Computed values

1. rhombohedral GaCdSbS [R3m]: MS-PBEl enthalpy of formation -0.36 eV per atom
2. orthorhombic AgCs3O2 [Ibam]: r²SCAN+D3(BJ) (remark: doubtful: it includes the strain energy of another functional's geometry) enthalpy of formation -0.98 eV per atom
3. trigonal PtHf2S4Se2 [P3m1]: rVV10 enthalpy of formation -1.19 eV per atom
4. trigonal Al3InP3As [P3m1]: r²SCAN enthalpy of formation -0.60 eV per atom